{"compound": "GaAlS3", "space_group": "Cm", "method": "WC", "remark": "doubtful", "hole mass (harmonic mean over directions) [m_e]": 0.845}